Computed values

[r2SCAN ΔSCF on r2SCAN+rVV10 geometries] bare (0001)-oriented ruthenium surface, surface Ru atom (bonded to 9 Ru, and to Hf of the adsorbate; 0.1 Å below the adsorbate-free surface's top heavy atom) beside intact adsorbed Hf(OMe)4, 0.99 nm⁻² coverage (remark: its lab check passed, but had no case like this): Ru 3d5/2 XPS peak position on a Fermi-referenced binding-energy scale calibrated with one measured line = 279.48 eV, E_B(Ru 3d5/2) − E_B(substrate Ru 3d5/2) = -0.51 eV, Ru 3d5/2 CLS in the initial-state approximation, relative to the substrate peak = -0.57 eV, Ru 3d5/2 final-state shift vs. the substrate line = 0.06 eV